B20 PtAl in P2_13; hybrid DFT (HSE06); average DOS within approximately ±0.2 eV of the Fermi level 0.160 states/eV per atom